Calculated properties

1. GaKSTe [R3m]: PET-MAD-S 1.6+D3(BJ) (machine-learned potential) E_form -0.85 eV per atom
2. Mn5Se8 [C2/m]: TPSS (remark: doubtful: it includes the strain energy of another functional's geometry) E_form -0.41 eV per atom
3. O6RuSr2Ti [I4/m]: GGA-PBEsol E_form -2.62 eV per atom
4. HfSi2Ge3 [P3m1]: GGA-PBE E_form 0.23 eV per atom